DFT results

Formula & Symmetry & Case & Theory & ΔE$_{sub}$ [eV] \\
\hline
Mg$_{4}$Pt$_{3}$ & #166 & Au incorporated on the Pt sublattice (Au$_{Pt}$) (14-fold site), 1 out of 12 & MACE-MPA-0 (machine-learned potential) & 0.45 \\